Calculated properties

According to optB88-vdW//r²SCAN+rVV10, bis(diethylamino)silane adsorbed on a full inhibitor layer of (dimethylamino)trimethylsilane (bound by SiMe3(NMe2) → SiC5H14N* + ½ H2; 2.0 per nm²), less one molecule per cell, on bare W(110) slab (1.48 nm² surface unit cell) (remark: not checked against measurements) has an adsorption energy for molecular (undissociated) adsorption, negative if favourable of -3.23 eV.
According to r²SCAN+rVV10, GeCl4 adsorbed on dried amorphous SiO2 with 1.4 × 10¹⁴ free OH/cm² and strained, exposed surface Si (1.45 nm² surface unit cell) (remark: not checked against measurements; one patch of a glass that a learned potential made; the slab has a lower form) has an adsorption energy for molecular (undissociated) adsorption, negative if favourable of -0.57 eV.
At the rev-vdW-DF2//r²SCAN+rVV10 level, MoCl5 adsorbed on a full inhibitor layer of aniline (bound by aniline → C6H6N* + H*; 1.7 per nm²) on clean a-HfO2 surface (1.19 nm² surface unit cell) (remark: not checked against measurements; includes a rearrangement of the surface; one patch of a glass that a learned potential made) shows an adsorption energy for molecular (undissociated) adsorption, negative if favourable of -2.20 eV.
At the optB88-vdW//r²SCAN+rVV10 level, RuO4 adsorbed on a full inhibitor layer of methanesulfonic acid (bound by MeSO3H → CH3SO3* + ½ H2; 5.4 per nm²) on bare Cu(111) slab (1.48 nm² surface unit cell) (remark: not checked against measurements; the adsorbed precursor has a lower state, perhaps behind a barrier; the adsorbed precursor is ionized, so this holds only at about one per cell; the inhibitors move aside, over an unknown barrier; the reference layer relaxed to a lower form) shows an adsorption energy for molecular (undissociated) adsorption, negative if favourable of -0.72 eV.